{"compound": "Ag₂CuSn", "space_group": "Pm, #6", "method": "LDA", "density of states N(E) averaged over approximately EF ± 0.2 eV [states/eV per atom]": 0.267}
{"compound": "InGa₂N₃", "space_group": "P3m1, #156", "system": "+1% biaxial strain parallel to (0001)", "method": "PBEsol", "CBM effective mass [m_e]": 0.08}